DFT results

amorphous In-Ga oxide (In:Ga = 1:5), Ga atom (neighbours O at 1.90, 1.90, 1.97, 1.99 and 2.02 Å; nearest metal Ga at 2.88 Å; 5.86 Å from the defect) at an O vacancy holding one H (charge 0; as H on metal; the missing O was bonded to 3 Ga; nearest metals Ga at 1.7 Å, Ga at 1.9 Å, Ga at 2.2 Å, In at 3.1 Å and Ga at 3.4 Å)
functional: DFT-r2SCAN
remark: not checked against measurements; a learned potential made the glass; this method's Ga and In couplings were 30 to 70% too small in two measured radicals; the isotropic part lacks core polarization; this form is never the stable one in HSE06
isotropic ⁶⁹Ga hyperfine coupling: 171 MHz
principal ⁶⁹Ga hyperfine value (smallest in size): 166 MHz
principal ⁶⁹Ga hyperfine value (middle in size): 167 MHz
principal ⁶⁹Ga hyperfine value (largest in size): 182 MHz

amorphous Ga2O3, Ga atom (neighbours O at 1.87, 1.93, 1.94, 1.95 and 1.96 Å; nearest metal Ga at 2.87 Å; 2.9 Å from the defect) at interstitial H (charge 0; as unbonded H; nearest metals Ga at 2.6 Å, Ga at 2.9 Å, Ga at 2.9 Å, Ga at 2.9 Å and Ga at 3.0 Å)
functional: DFT-r2SCAN
remark: a learned potential made the glass; the structure isn't a minimum in HSE06; this method's Ga and In couplings were 30 to 70% too small in two measured radicals; the isotropic part lacks core polarization; this form is never the stable one in HSE06
isotropic ⁶⁹Ga hyperfine coupling: -13.3 MHz
principal ⁶⁹Ga hyperfine value (smallest in size): -12.8 MHz
principal ⁶⁹Ga hyperfine value (middle in size): -13.5 MHz
principal ⁶⁹Ga hyperfine value (largest in size): -13.7 MHz

amorphous Ga-Zn oxide (Ga:Zn = 5:1), Ga atom (neighbours O at 1.83, 1.83 and 1.89 Å; nearest metal Ga at 3.03 Å; 1.91 Å from the defect) with the most spin in its sphere at an O vacancy (charge +1; the missing O was bonded to 3 Ga; nearest metals Ga at 1.8 Å, Ga at 1.9 Å, Ga at 2.5 Å, Zn at 3.1 Å and Ga at 3.4 Å)
functional: DFT-r2SCAN
remark: not checked against measurements; a learned potential made the glass; this method's Ga and In couplings were 30 to 70% too small in two measured radicals; the isotropic part lacks core polarization; this form is never the stable one in HSE06
isotropic ⁶⁹Ga hyperfine coupling: 1928 MHz
principal ⁶⁹Ga hyperfine value (smallest in size): 1859 MHz
principal ⁶⁹Ga hyperfine value (middle in size): 1861 MHz
principal ⁶⁹Ga hyperfine value (largest in size): 2063 MHz

a-Ga-Zn-O (cation ratio Ga:Zn = 2:1), Ga atom (neighbours O at 1.82, 1.84 and 1.88 Å; nearest metal Ga at 2.74 Å; 1.58 Å from the defect) with the most spin in its sphere at an O vacancy (charge +1; the missing O was bonded to 3 Ga; nearest metals Ga at 1.6 Å, Ga at 1.9 Å, Ga at 2.1 Å, Zn at 3.2 Å and Ga at 3.2 Å)
functional: DFT-r2SCAN
remark: not checked against measurements; a learned potential made the glass; this method's Ga and In couplings were 30 to 70% too small in two measured radicals; the isotropic part lacks core polarization; this form is never the stable one in HSE06
isotropic ⁶⁹Ga hyperfine coupling: 1323 MHz
principal ⁶⁹Ga hyperfine value (smallest in size): 1267 MHz
principal ⁶⁹Ga hyperfine value (middle in size): 1270 MHz
principal ⁶⁹Ga hyperfine value (largest in size): 1430 MHz